Simulation summary

According to ωB97M-V//ωB97X-D3(BJ), gaseous SnMe3(NiPr2) (name: (diisopropylamido)trimethyltin) (remark: the ion is at best metastable) has a proportion of the additional electron's orbital in the relaxed negative ion not described by the free atoms' occupied shells of 6 % and a root-mean-square radius of the excess electron's orbital at the optimized anion geometry of 2.4 Å.